Calculated properties

| Compound | Symmetry | Functional | Result | expt. |
|---|---|---|---|---|
| Sn2GaY | P4/mmm, tetragonal | r2SCAN | real part of the dielectric function at 633 nm -19; imaginary relative permittivity (2nk) at 633 nm 27 | - |
| Na2In2(HPO4)4·H2O | P-1, triclinic | r2SCAN | distance to the convex hull 0.0 meV/atom; cohesive energy of the solid 4.65 eV per atom; volumetric mass density 3.20 g/cm^3 | Na2In2(PO3(OH))4(H2O) (phase not stated): density 3.217 g/cm³ (triclinic, calculated from X-ray cell) |
| InTlNa2F6 | R3, rhombohedral | r2SCAN + SOC | VB spin splitting 3 meV; energy separation of the spin-split conduction bands 4 meV; conduction-band spin-splitting constant α 0.14 eV Å | - |
| BiFr4Br | C2/c, monoclinic | r2SCAN+rVV10 | heat of formation -0.93 eV per atom | - |
| PuLa3Cs4O8 | R-3m, rhombohedral | r2SCAN | atomic volume 20.9 Å³ per atom | - |
| Rb2NaZn2H5C4O14 | P21/c, monoclinic | r2SCAN+rVV10 | distance to the convex hull 0.0 meV/atom; cohesive energy of the solid 4.76 eV per atom; volumetric mass density 3.29 g/cm^3 | - |
| InRuMg | Cmcm, orthorhombic | r2SCAN | CIELAB lightness L* 75; a* -2; CIE b* 4; colour coordinate C* (CIELAB) 4 | - |
| Ga2Au3Cu2 | C2/m, monoclinic | r2SCAN | average Bader volume per Cu atom 12.1 Å3; average Bader volume per Au atom 19.3 Å3; average Bader volume per Ga atom 13.2 Å3 | - |
| Bi2ZnFr4 | C2221, orthorhombic | r2SCAN+rVV10 | shortest Zn–Bi bond length 2.56 Å; shortest Fr–Bi bond length 3.88 Å; shortest Fr–Zn bond length 3.89 Å | - |
| InNi2Ca | Pmma, orthorhombic | r2SCAN | D(E_F) 0.68 per eV per atom | - |
| Ga2FeSe4 | I-4, tetragonal | r2SCAN shifted to the HSE06 gap | zero-frequency electronic refractive index 2.41; electronic dielectric constant 5.82; optical constant n at 589 nm 2.54; birefringence in the long-wavelength limit 0.023; Δn at 589 nm 0.022; direct absorption onset at α = 1 μm⁻¹ 2.68 eV | - |
| In4Sc2O9 | P-3c1, trigonal | r2SCAN shifted to the HSE06 gap | direct absorption onset at α = 1 μm⁻¹ 4.30 eV; calculated excess of the optical onset over the energy gap 0.29 eV; direct absorption onset at α = 10 μm⁻¹ 4.97 eV; optical absorption coefficient for vertical transitions at a wavelength of 589 nm 0.00 per μm; ideal solar cell efficiency for a 0.5 μm thick absorber with direct absorption only 0.0 % | - |